- trigonal ordered LiVSe1.5S0.5 [P3m1, #156], at the lattice parameters of Li2Nb2Se3S: PET-OMAD-S (machine-learned potential) C44 29.87 GPa, Voigt-Reuss-Hill Poisson ratio ν_VRH 0.200, longitudinal wave speed c_L in a polycrystal 4.691 km/s, speed of sound (shear waves, polycrystal) 2.873 km/s, θ_D from the mean sound velocity 366.7 K
- HfAgZn2 [Fm-3m], on the lattice of LaAgZn2: PBEsol C44 20.71 GPa, Voigt-Reuss-Hill Poisson ratio ν_VRH 0.325, longitudinal wave speed c_L in a polycrystal 2.397 km/s, speed of sound (shear waves, polycrystal) 1.221 km/s, θ_D from the mean sound velocity 150.3 K